Computed values

Formula	Case	Theory	Remark	Result
Zr2Al2O7 (amorphous)	reaction Zr-O + H2O → Zr-OH + H-O of one molecule with one Zr-O bond, at one 2.28 Å bond picked as typical, with the attacked Zr bonded to 8 O, and the leaving O to 2 Al and 2 Zr at angles of 99°, 102° and 135° to the bond, before the molecule comes	r2SCAN+rVV10	a learned potential made the glass	q_Bader(attacked Zr) 2.65 e; Bader charge on the leaving O atom -1.54 e
ZrO2 (amorphous)	reaction Zr-O + H2O → Zr-OH + H-O of one molecule with one Zr-O bond, TS for attack on Zr at one typical site: 2.05 Å bond, Zr with 7 O neighbors, leaving O with 3 Zr neighbors, angles to the bond 98° and 140°	r2SCAN+rVV10	a learned potential made the glass; other bonds change too; the attacked bond doesn't fully break	q_Bader(attacked Zr) 2.65 e; Bader charge on the leaving O atom -1.34 e; Bader charge on the O atom of the molecule -1.35 e; QTAIM charge of the transferred H atom 0.64 e